DFT results

reaction Cu(hfac)2* + H* → Cu(hfac)* + Hhfac* on Al-terminated θ-CuAl2(001) precovered with 10.9 H per nm², 1.83 nm² cell, Hhfac: hexafluoroacetylacetone (enol), hfac: hexafluoroacetylacetonate; harmonic transition-state theory on RPBE//rev-vdW-DF2 (remark: the surface itself rearranges; the layer rearranges into a higher form than its reference, and a lower one may exist; it may split as it lands; only an estimate, as no saddle converged; may be too fast, as any rise to the separated fragments isn't counted); log10 of the forward rate constant in s⁻¹ at 200 °C, per site at unit coverages 3.7; log10 of the forward rate constant in s⁻¹ at 300 °C, per site at unit coverages 5.3; log10 of the forward rate constant in s⁻¹ at 400 °C, per site at unit coverages 6.4
reaction Mo(N(CH3)2)4(NH2)* + H* → Mo(N(CH3)2)3(NH2)* + HN(CH3)2* on Mo/N-terminated β-Mo2N(001); harmonic transition-state theory on r2SCAN+rVV10//rev-vdW-DF2 (remark: the same calculation in rev-vdW-DF2 missed its lab check on barriers; may include the slab's own magnetism); log10 of the forward rate constant in s⁻¹ at 200 °C, per site at unit coverages 0.0; log10 of the forward rate constant in s⁻¹ at 300 °C, per site at unit coverages 2.3; log10 of the forward rate constant in s⁻¹ at 400 °C, per site at unit coverages 3.9; 300 °C reverse rate constant per site at unit coverages, log10(k/s⁻¹) -1.7
reaction ScCp2Cl* + SiCl3* → ScCp2* + SiCl4* on Sc/Si-terminated ScSi(010) (axes c < a < b); harmonic transition-state theory on rev-vdW-DF2 (remark: this method missed its lab check on barriers; the path's real top is probably higher; only an estimate, as no saddle converged; a reactant or product has no intact minimum); log10 of the forward rate constant in s⁻¹ at 200 °C, per site at unit coverages -5.2; log10 of the forward rate constant in s⁻¹ at 300 °C, per site at unit coverages -2.1; log10 of the forward rate constant in s⁻¹ at 400 °C, per site at unit coverages 0.0
Langmuir–Hinshelwood step cyclo[CH(O)CHCHCHCH](a) + O(a) → cyclo[CCHCH(O)CHCH](a) + OH(a) over Ir(100); harmonic transition-state theory on r2SCAN+rVV10//rev-vdW-DF2 (remark: the same calculation in rev-vdW-DF2 missed its lab check on barriers; the barrier may be too low, as DFT didn't follow the whole path); log10 of the forward rate constant in s⁻¹ at 200 °C, per site at unit coverages -0.3; log10 of the forward rate constant in s⁻¹ at 300 °C, per site at unit coverages 1.9; log10 of the forward rate constant in s⁻¹ at 400 °C, per site at unit coverages 3.6; 300 °C reverse rate constant per site at unit coverages, log10(k/s⁻¹) 3.5
the reaction Zn(N(CH3)2)(C2H5)* → Zn(C2H5)* + N(CH3)2* on W(110); harmonic transition-state theory on r2SCAN+rVV10//rev-vdW-DF2 (remark: the same calculation in rev-vdW-DF2 missed its lab check on barriers; no saddle, as the path falls straight to the products); base-10 logarithm of the forward reaction rate constant in s⁻¹ at 200 °C 12.0; base-10 logarithm of the forward reaction rate constant in s⁻¹ at 300 °C 12.1; base-10 logarithm of the forward reaction rate constant in s⁻¹ at 400 °C 12.2; 300 °C reverse rate constant per site at unit coverages, log10(k/s⁻¹) 7.3
the reaction CH3CH2I* → C2H5* + I* on Mo(110) precovered with 5.3 I per nm², 1.12 nm² cell; harmonic transition-state theory on optB88-vdW//rev-vdW-DF2 (remark: the same calculation in rev-vdW-DF2 missed its lab check on clean surfaces' barriers); base-10 logarithm of the forward reaction rate constant in s⁻¹ at 200 °C 6.9; base-10 logarithm of the forward reaction rate constant in s⁻¹ at 300 °C 7.9; base-10 logarithm of the forward reaction rate constant in s⁻¹ at 400 °C 8.7
reaction AlH3(N(CH3)3)* → AlH3* + N(CH3)3* on Ru(0001) precovered with 2.5 acac per nm², 1.59 nm² cell, acac: acetylacetonate; harmonic transition-state theory on optB88-vdW//rev-vdW-DF2 (remark: the same calculation in rev-vdW-DF2 missed its lab check on clean surfaces' barriers; the barrier may be too high, as the path starts above the reactants' lowest state; only an estimate, as no saddle converged; may be too fast, as any rise to the separated fragments isn't counted); base-10 logarithm of the forward reaction rate constant in s⁻¹ at 200 °C -4.3; base-10 logarithm of the forward reaction rate constant in s⁻¹ at 300 °C -1.1; base-10 logarithm of the forward reaction rate constant in s⁻¹ at 400 °C 1.2; log₁₀ of the reaction probability per gas-surface collision at 300 °C, without blocking by the layer 0.0
reaction RhCp(CO)2* → RhCp(CO)* + CO* on Rh(111) precovered with 5.7 CO per nm², 1.57 nm² surface supercell; harmonic transition-state theory on rev-vdW-DF2 (remark: this method missed its lab check on clean surfaces' barriers; may be too fast, as any rise to the separated fragments isn't counted); base-10 logarithm of the forward reaction rate constant in s⁻¹ at 200 °C 12.4; base-10 logarithm of the forward reaction rate constant in s⁻¹ at 300 °C 12.4; base-10 logarithm of the forward reaction rate constant in s⁻¹ at 400 °C 12.5; log₁₀ of the reaction probability per gas-surface collision at 300 °C, without blocking by the layer 0.0
the reaction cyclo[CH(SiH3)CHCHCHCH]* → (Cp)* + SiH3* on Ni/Si-terminated NiSi(010) (axes b < a < c); harmonic transition-state theory on r2SCAN+rVV10//rev-vdW-DF2 (remark: the same calculation in rev-vdW-DF2 missed its lab check on barriers); base-10 logarithm of the forward reaction rate constant in s⁻¹ at 200 °C -1.3; base-10 logarithm of the forward reaction rate constant in s⁻¹ at 300 °C 1.4; base-10 logarithm of the forward reaction rate constant in s⁻¹ at 400 °C 3.3; log₁₀ of the surface reaction probability per collision from the gas phase at 300 °C 0.0
the reaction Ti(N(CH3)2)2Cl* → Ti(N(CH3)2)Cl* + N(CH3)2* on Si/Ti-terminated Ti5Si3(0001); harmonic transition-state theory on rev-vdW-DF2 (remark: this method missed its lab check on barriers; the program warned about an electronic state); base-10 logarithm of the forward reaction rate constant in s⁻¹ at 200 °C 7.5; base-10 logarithm of the forward reaction rate constant in s⁻¹ at 300 °C 8.5; base-10 logarithm of the forward reaction rate constant in s⁻¹ at 400 °C 9.2; 300 °C reverse rate constant per site at unit coverages, log10(k/s⁻¹) 7.6
reaction SiCl4* → SiCl3* + Cl* on Si-terminated tetragonal MoSi2(112) precovered with 3.6 (Cp) per nm², 1.65 nm² surface supercell; harmonic transition-state theory on r2SCAN+rVV10//rev-vdW-DF2 (remark: the same calculation in rev-vdW-DF2 missed its lab check on clean surfaces' barriers; the barrier may be too high, as the path starts above the reactants' lowest state; the layer rearranges into a higher form than its reference, and a lower one may exist; the search may have missed a lower arrangement of the layer; the saddle is mainly another motion than the bond's breaking; may be too fast, as any rise to the separated fragments isn't counted); base-10 logarithm of the forward reaction rate constant in s⁻¹ at 200 °C -17.5; base-10 logarithm of the forward reaction rate constant in s⁻¹ at 300 °C -12.4; base-10 logarithm of the forward reaction rate constant in s⁻¹ at 400 °C -8.8; log₁₀ of the reaction probability per gas-surface collision at 300 °C, without blocking by the layer -25.0
reaction Hf(cyclo[CCHCHCHCH])(Cp)* → Hf(cyclo[CCHCHCHCH])* + (Cp)* on Hf/N-terminated HfN(100); harmonic transition-state theory on r2SCAN+rVV10//rev-vdW-DF2 (remark: the same calculation in rev-vdW-DF2 missed its lab check on barriers; DFT didn't follow the whole path); base-10 logarithm of the forward reaction rate constant in s⁻¹ at 200 °C -0.2; base-10 logarithm of the forward reaction rate constant in s⁻¹ at 300 °C 2.1; base-10 logarithm of the forward reaction rate constant in s⁻¹ at 400 °C 3.7
CH<sub>3</sub>NC(CH<sub>3</sub>)NC* + O* → CH<sub>2</sub>NC(CH<sub>3</sub>)NC* + OH* on Co(0001); harmonic transition-state theory on RPBE//rev-vdW-DF2; log10 of the forward rate constant in s⁻¹ at 200 °C, per site at unit coverages -2.4; log10 of the forward rate constant in s⁻¹ at 300 °C, per site at unit coverages 0.2; log10 of the forward rate constant in s⁻¹ at 400 °C, per site at unit coverages 1.9; 300 °C reverse rate constant per site at unit coverages, log10(k/s⁻¹) 6.2
MoOCl* dissociation to MoO* + Cl* over Si-precovered, Si-terminated Mo<sub>3</sub>Si(110) (14.8 adatoms/nm²), 1.35 nm² surface supercell; harmonic transition-state theory on RPBE//rev-vdW-DF2 (remark: an adsorbed state may be short-lived; the layer has a lower arrangement that the search missed; the surface itself rearranges); base-10 logarithm of the forward reaction rate constant in s⁻¹ at 200 °C 8.0; base-10 logarithm of the forward reaction rate constant in s⁻¹ at 300 °C 8.7; base-10 logarithm of the forward reaction rate constant in s⁻¹ at 400 °C 9.3
cleavage of SiH<sub>3</sub>CH<sub>3</sub>* into SiH<sub>2</sub>CH<sub>3</sub>* + H* on a tetragonal WSi<sub>2</sub>(112) slab terminated by Si and pre-covered by 4.0 N(CH<sub>3</sub>)<sub>2</sub> per nm², 1.24 nm² surface supercell; harmonic transition-state theory on RPBE//rev-vdW-DF2 (remark: the reactant is unbound in this method, so this means little); base-10 logarithm of the forward reaction rate constant in s⁻¹ at 200 °C -6.3; base-10 logarithm of the forward reaction rate constant in s⁻¹ at 300 °C -3.3; base-10 logarithm of the forward reaction rate constant in s⁻¹ at 400 °C -1.2
CH<sub>3</sub>O* → HCHO* + H* on the Al-terminated NiAl(100) surface; harmonic transition-state theory on rev-vdW-DF2 (remark: this method missed its lab check on barriers); base-10 logarithm of the forward reaction rate constant in s⁻¹ at 200 °C -0.1; base-10 logarithm of the forward reaction rate constant in s⁻¹ at 300 °C 2.1; base-10 logarithm of the forward reaction rate constant in s⁻¹ at 400 °C 3.7; 300 °C reverse rate constant per site at unit coverages, log10(k/s⁻¹) 1.0